## HfTiAg2 [P4mm]
DFT (PBEsol) results
volume: 18 Å³/atom

## RuAl7 [P-1]
DFT (r2SCAN) results
volume: 15 Å³/atom